an O vacancy with added H near the interface of amorphous HfO2 on amorphous InGa3Zn2O8, 0.1 Å into the amorphous HfO2 from interface 2 by hybrid DFT (HSE06) (remark: one site in one model; the defect moves or rebonds away from this site; a lower structure may be missing; the passivant doesn't stay bonded at the defect; a nearby site is lower; a lower state of another sort isn't counted; not checked against measurements) → hydrogen binding energy with respect to interstitial H 3.8 Å into amorphous HfO₂ (positive = bound), Fermi level at the valence-band maximum of amorphous InGa₃Zn₂O₈ -0.87 eV, binding energy relative to interstitial H 3.8 Å into amorphous HfO₂, bound positive, midgap Fermi level of amorphous InGa₃Zn₂O₈ -0.87 eV, binding energy relative to interstitial H 3.8 Å into amorphous HfO₂, bound positive, Fermi level at the amorphous InGa₃Zn₂O₈ conduction band edge -0.87 eV